crystal, symmetry, system, theory, remark, substitutional energy [eV]
MgIn8Bi6, "R-3, no. 148", "Sb_Bi defect, substituted fraction x = 1/12", MACE-MPA-0 (machine-learned potential), -, -0.10
Bi2Sb2Ga2Te9, -, "Sn_Sb defect in a sheet, substituted fraction x = 1/4", hybrid DFT (HSE06), -, 0.05
SrCaAuN, "P21/m, no. 11", "Ba_Ca defect, substituted fraction x = 1/8", MACE-MPA-0 (machine-learned potential), -, 1.19
Cu3Au-type Ni3Sn, -, "Hf_Sn defect, substituted fraction x = 1/8", r2SCAN+SOC, -, -1.37
velikite (Cu2HgSnS4), -, "Se_Sn defect, substituted fraction x = 1/5", DFT (r2SCAN), -, 2.75
cubic BaNbO3, -, "Yb_Ba defect, substituted fraction x = 1/8", DFT (r2SCAN), -, 1.04
La6AuGa, C2/m, "Ge substituting for Ga, 1 in 4", DFT-PBEsol, -, -0.45
Na2GeS3, "P21/c, no. 14", "Te_S defect (5-fold site), substituted fraction x = 1/12", r2SCAN+D3(BJ), -, 1.03
Ba2Sr3Ga5Sn, "P-6m2, no. 187", "Sb_Sn defect, substituted fraction x = 1/4", r2SCAN+SOC, doubtful: it includes the strain energy of another functional's geometry, -0.93
Mg2CdZnO4, Pm, "Ag substituting for Cd (site 1 of 2), 1 in 4", PET-OMat-S (machine-learned potential), -, 2.62
Sr9In3O2, "P-3m1, no. 164", "Ba_Sr defect (12-fold site), substituted fraction x = 1/18", r2SCAN+SOC, doubtful: it includes the strain energy of another functional's geometry, 0.10
chalcopyrite CdGeP2, "I-42d, no. 122", "Au_Ge defect, substituted fraction x = 1/10", DFT-PBEsol, -, 1.85
BaW4O12, "Im-3m, no. 229", "Ti_W defect, substituted fraction x = 1/8", PET-OMAD-S (machine-learned potential), -, -1.86
RbF2, I4/mmm, "Ba substituting for Rb, 1 in 8", hybrid DFT (HSE06), doubtful: it includes the strain energy of another functional's geometry, -6.67
NbAs2, "C2/m, no. 12", "Zn_As defect (8-fold site), substituted fraction x = 1/24", hybrid DFT (HSE06), -, 2.40
CaGeO3 wollastonite, P-1, "Bi substituting for Ca (site 3 of 3), 1 in 6", SevenNet-0 (machine-learned potential), -, 4.94